DFT results

* Al2Au3Ti (P6_3/mmc): r2SCAN ⟨q_Bader⟩(Ti) 1.43 e, ⟨q_Bader⟩(Au) -1.64 e, ⟨q_Bader⟩(Al) 1.74 e